cubic PbSi in #221
functional: PET-OMAD-S (machine-learned potential)
ΔE (vs. I-4m2 phase): 10.41 meV/atom

γ-MgH2 in #60, -1% (001) biaxial strain
functional: hybrid DFT (HSE06)
computed Eg (direct): 4.948 eV